When an N dangling bond (backed by three Ga) with added F near the interface of Si3N4 on the polar faces of GaN (1.1 Å into the GaN from interface 2, the N face, (000-1), of GaN against Si3N4) is calculated with HSE (remark: one site in one model; the passivant doesn't stay bonded at the defect; the defect moves or rebonds away from this site; this method missed its lab check), the isotropic part of the 14N hyperfine tensor at the atom with the largest spin, charge state -1 is 35.7 MHz.